Q: What does r2SCAN shifted to the HSE06 gap give for SrB2S3O13 in Pnma, no. 62?
A: The index of refraction for a-polarized light (589 nm) is 1.62, the refractive index for 589 nm light polarised parallel to the b-axis is 1.62 and the nc(589 nm) is 1.61.

Task: estimate the r2SCAN+U+rVV10 shifted to the HSE06 gap result for TlMnAsI6 in P312, no. 149.
Answer: ordinary refractive index at 589 nm 2.90 and nc(589 nm) 2.85

Q: What does r2SCAN shifted to the HSE06 gap give for BiCuO3 in Pnma, no. 62?
A: The index of refraction for a-polarized light (589 nm) is 3.37, the refractive index for 589 nm light polarised parallel to the b-axis is 3.30 and the nc(589 nm) is 2.72.

Q: What does r2SCAN+U shifted to the HSE06 gap give for Li2Fe3(P2O7)2 in P2_1/c, no. 14?
A: The refractive index for 589 nm light polarised parallel to the b-axis is 1.69, the refractive index at 589 nm for light polarized almost perpendicular to the bc plane is 1.69 and the index of refraction at 589 nm for light polarized 4° from the c-axis is 1.70.

Q: What does r2SCAN+U shifted to the HSE06 gap give for AgCuCr2O4 in P-6m2, no. 187?
A: The ordinary refractive index at 589 nm is 2.63 and the nc(589 nm) is 2.46.

Task: estimate the r2SCAN shifted to the HSE06 gap result for RbNbMoO6 in P3, no. 143.
Answer: ordinary refractive index at 589 nm 2.12 and nc(589 nm) 1.85

Task: estimate the r2SCAN shifted to the HSE06 gap result for LuOsH5 in Cmcm.
Answer: index of refraction for a-polarized light (589 nm) 2.77, refractive index for 589 nm light polarised parallel to the b-axis 2.79 and nc(589 nm) 3.25

Task: estimate the r2SCAN+U shifted to the HSE06 gap result for Sr3Fe2WO9 in C2/m, no. 12.
Answer: refractive index for 589 nm light polarised parallel to the b-axis 2.27, refractive index for 589 nm light polarised at an angle of 48° to the a-axis 2.28 and index of refraction at 589 nm for light polarized 29° from the c-axis 2.29

Q: What does r2SCAN shifted to the HSE06 gap give for Zn2(SeO4)(TeO3) in P2_1, no. 4?
A: The refractive index for 589 nm light polarised parallel to the b-axis is 1.88, the index of refraction at 589 nm for light polarized 17° from the c-axis is 1.88 and the refractive index for 589 nm light polarised at an angle of 28° to the a-axis is 1.91.

Q: What does r2SCAN+U+rVV10 shifted to the HSE06 gap give for NaTlMnBr4 in P2_1/m, no. 11?
A: The refractive index for 589 nm light polarised parallel to the b-axis is 1.92, the refractive index for 589 nm light polarised at an angle of 7° to the a-axis is 1.96 and the n (λ = 589 nm, E nearly ⊥ ab) is 2.02.

Q: What does r2SCAN shifted to the HSE06 gap give for NaAc2NbO6 in P21/c?
A: The index of refraction at 589 nm for light polarized 16° from the c-axis is 2.05, the refractive index for 589 nm light polarised parallel to the b-axis is 2.07 and the refractive index for 589 nm light polarised at an angle of 19° to the a-axis is 2.08.

Q: What does r2SCAN shifted to the HSE06 gap give for BiCuO2 in R-3m, no. 166?
A: The ordinary refractive index at 589 nm is 2.51 and the nc(589 nm) is 2.30.